Calculated properties

free-standing ZrO2 slab (parent phase: monoclinic P21/c, orientation: (110), cation layers: 8), with 1 adsorbed HCl per face in a 39 Å² surface unit cell; PBEsol on r²SCAN+rVV10 geometries (remark: not checked against measurements; sensitive to the arrangement of H); magnitude of the vacuum-level offset between the two faces: 0.00 eV
free-standing Hf0.5Zr0.5O2 slab (parent phase: tetragonal P42/nmc, orientation: (110), cation layers: 6), 1 H2O adsorbed on each side of the slab per 26 Å² cell, Hf and Zr on alternating planes, indexed to a 3.6 × 3.6 × 5.2 Å bulk cell; r²SCAN+rVV10 (remark: not checked against measurements; it may have no barrier to the lower form; sensitive to the arrangement of H; only metastable); magnitude of the vacuum-level offset between the two faces: 0.02 eV; change in ionization potential relative to the bare film (from the bulk VBM, averaged over both surfaces): -0.98 eV